DFT results

A Ga atom (bonded to 4 O; 2.97 Å from the defect) at interstitial H (charge -1; as H on metal; nearest metals In at 1.9 Å, In at 1.9 Å, In at 2.8 Å, Ga at 3.0 Å and Ga at 3.1 Å) in amorphous phase of In-Ga-Zn-O with 2:3:1 cation stoichiometry was studied in r2SCAN meta-GGA (remark: such values missed their lab check; a learned potential made the glass; usually not the lowest form at this charge; includes a lasting rearrangement of the glass), where its quadrupole coupling C_Q of ⁷¹Ga equals -14.2 MHz and its field-gradient asymmetry η equals 0.39.
A Ga atom (bonded to 5 O; to 4 O without the defect; 2.64 Å from the defect) at interstitial H (charge -1; as a hydroxyl; nearest metals Ga at 2.4 Å, In at 2.6 Å, Ga at 2.6 Å, Ga at 2.9 Å and In at 3.2 Å) in amorphous indium-gallium oxide (1:5 In:Ga) was studied in HSE06 on r2SCAN geometries (remark: such values missed their lab check; a learned potential made the glass; metals trap two of the electrons, and in HSE06 such forms are almost never as stable as charge +1; includes a lasting rearrangement of the glass), where its quadrupole coupling C_Q of ⁷¹Ga equals 13.4 MHz.
Within r2SCAN meta-GGA, a Ga atom (bonded to 4 O; 3.29 Å from the defect) (the lower in coupling of 2 such) at interstitial H (charge -1; as H on metal; nearest metals Ga at 1.6 Å, Ga at 1.8 Å, Ga at 3.3 Å, Ga at 3.3 Å and Ga at 3.4 Å) in glassy Ga₂O₃ (remark: such values missed their lab check; a learned potential made the glass; usually not the lowest form at this charge; the sign means little, as η is near 1) is found to have a quadrupole coupling C_Q of ⁷¹Ga of 12.8 MHz and a field-gradient asymmetry η of 0.96.
Within HSE06 on r2SCAN geometries, a Ga atom (bonded to 5 O; 2.38 Å from the defect) at interstitial H (charge +1; as a hydroxyl; nearest metals Ga at 2.4 Å, Ga at 2.4 Å, Ga at 2.6 Å, Zn at 2.7 Å and Zn at 3.1 Å) in amorphous gallium-zinc oxide (5:1 Ga:Zn) (remark: such values missed their lab check; a learned potential made the glass) is found to have a quadrupole coupling C_Q of ⁷¹Ga of 13.1 MHz.
A Ga atom (bonded to 4 O; 3.75 Å from the defect) at an O vacancy holding two H (charge 0; as two H on metals; the missing O was bonded to 3 In; nearest metals In at 1.9 Å, In at 2.1 Å, In at 2.3 Å, In at 3.1 Å and Ga at 3.4 Å) in amorphous phase of In-Ga-Zn-O with 2:1:1 cation stoichiometry was studied in LAK on r2SCAN geometries (remark: such values missed their lab check; a learned potential made the glass), where its quadrupole coupling C_Q of ⁷¹Ga equals 11.4 MHz.
A Ga atom (bonded to 6 O; to 4 O without the defect; 2.92 Å from the defect) at interstitial H (charge +1; as a hydroxyl; nearest metals Ga at 2.3 Å, Ga at 2.7 Å, In at 2.7 Å, Ga at 2.8 Å and Ga at 2.9 Å) in amorphous indium-gallium oxide (1:2 In:Ga) was studied in HSE06 on r2SCAN geometries (remark: such values missed their lab check; a learned potential made the glass; includes a lasting rearrangement of the glass), where its quadrupole coupling C_Q of ⁷¹Ga equals -11.9 MHz.
A Ga atom (with a share of the trapped electrons; neighbours O at 1.87, 1.87 and 1.89 Å; nearest metal Ga at 2.50 Å; 1.58 Å from the defect) at an O vacancy with one H 2.3 Å away (charge -1; as H on metal; the missing O was bonded to 2 Ga and 1 Zn; the metals nearest to the vacant site are Ga at 1.6 Å, Ga at 1.8 Å, Zn at 2.5 Å, Zn at 2.9 Å and Zn at 3.3 Å) in amorphous Ga-Zn oxide (Ga:Zn = 1:5) was studied in HSE06 on r2SCAN geometries (remark: such values missed their lab check; a learned potential made the glass; metals trap two of the electrons, and in HSE06 such forms are almost never as stable as charge +1), where its quadrupole coupling C_Q of ⁷¹Ga equals -12.8 MHz and its field-gradient asymmetry η equals 0.47.
Within HSE06 on r2SCAN geometries, a Ga atom (bonded to 4 O at 1.83 to 1.87 Å) (the 3rd highest in coupling of 3 such) in amorphous gallium-zinc oxide (2:1 Ga:Zn) (defect-free, melt-quenched sample 6) (remark: such values missed their lab check; a learned potential made the glass) is found to have a quadrupole coupling C_Q of ⁷¹Ga of -12.0 MHz.
A Ga atom (bonded to 4 O; 3.36 Å from the defect) at an O vacancy (charge +2; the missing O was bonded to 2 Ga and 1 Zn; nearest metals Ga at 1.7 Å, Ga at 2.0 Å, Zn at 2.3 Å, Ga at 2.6 Å and Ga at 2.7 Å) in amorphous Ga-Zn oxide (Ga:Zn = 1:1) was studied in HSE06 on r2SCAN geometries (remark: such values missed their lab check; a learned potential made the glass), where its quadrupole coupling C_Q of ⁷¹Ga equals -25.6 MHz.
A Ga atom (bonded to 4 O; 3.51 Å from the defect) at an O vacancy (charge 0; the missing O was bonded to 3 Ga; nearest metals Ga at 1.5 Å, Ga at 1.7 Å, Ga at 2.5 Å, Ga at 3.3 Å and Ga at 3.5 Å) in amorphous phase of In-Ga-Zn-O with 1:4:1 cation stoichiometry was studied in LAK on r2SCAN geometries (remark: such values missed their lab check; a learned potential made the glass), where its quadrupole coupling C_Q of ⁷¹Ga equals 21.6 MHz.
Within HSE06 on r2SCAN geometries, a Ga atom (bonded to 4 O; 3.10 Å from the defect) at an O vacancy (charge +2; the missing O was bonded to 1 Ga and 2 Zn; nearest metals Zn at 1.8 Å, Ga at 1.9 Å, Zn at 2.2 Å, Ga at 3.1 Å and Zn at 3.4 Å) in amorphous gallium-zinc oxide (1:2 Ga:Zn) (remark: such values missed their lab check; a learned potential made the glass; includes a lasting rearrangement of the glass; the sign means little, as η is near 1) is found to have a quadrupole coupling C_Q of ⁷¹Ga of 16.0 MHz.
A Ga atom (bonded to 4 O; to 5 O without the defect; 2.42 Å from the defect) at an O vacancy holding one H (charge +1; as H on metal; the missing O was bonded to 3 In and 1 Ga; nearest metals In at 2.0 Å, In at 2.1 Å, Ga at 2.4 Å, In at 2.6 Å and In at 3.8 Å) in amorphous indium-gallium oxide (1:1 In:Ga) was studied in LAK on r2SCAN geometries (remark: such values missed their lab check; a learned potential made the glass), where its quadrupole coupling C_Q of ⁷¹Ga equals 27.3 MHz.
A Ga atom (bonded to 5 O; to 4 O without the defect; 3.94 Å from the defect) at an O vacancy (charge +2; the missing O was bonded to 3 In and 1 Ga; nearest metals In at 2.3 Å, In at 2.4 Å, Ga at 2.4 Å, In at 2.5 Å and Ga at 3.7 Å) in amorphous phase of In-Ga-Zn-O with 3:2:1 cation stoichiometry was studied in HSE06 on r2SCAN geometries (remark: such values missed their lab check; a learned potential made the glass), where its quadrupole coupling C_Q of ⁷¹Ga equals -8.0 MHz.
Within HSE06 on r2SCAN geometries, a Ga atom (bonded to 4 O at 1.82 to 1.95 Å) in amorphous indium-gallium oxide (2:1 In:Ga) (defect-free, melt-quenched sample 5) (remark: such values missed their lab check; a learned potential made the glass) is found to have a quadrupole coupling C_Q of ⁷¹Ga of 23.7 MHz.
A Ga atom (bonded to 4 O; 3.59 Å from the defect) at interstitial H (charge -1; as H on metal; nearest metals Zn at 1.7 Å, Ga at 1.9 Å, Zn at 2.1 Å, Ga at 2.4 Å and Zn at 2.9 Å) in amorphous phase of In-Ga-Zn-O with 1:3:6 cation stoichiometry was studied in LAK on r2SCAN geometries (remark: such values missed their lab check; a learned potential made the glass; usually not the lowest form at this charge), where its quadrupole coupling C_Q of ⁷¹Ga equals -9.1 MHz.
A Ga atom (bonded to 4 O; 3.46 Å from the defect) at an O vacancy with one H 3.9 Å away (charge -1; as H on metal; the missing O was bonded to 2 In and 1 Ga; the metals nearest to the vacant site are In at 1.6 Å, In at 2.0 Å, In at 2.9 Å, In at 3.5 Å and Ga at 3.5 Å) in underdense amorphous InGaZnO₄ of density 5.24 g/cm³ was studied in LAK on r2SCAN geometries (remark: such values missed their lab check; a learned potential made the glass; metals trap two of the electrons, and in HSE06 such forms are almost never as stable as charge +1), where its quadrupole coupling C_Q of ⁷¹Ga equals 16.1 MHz.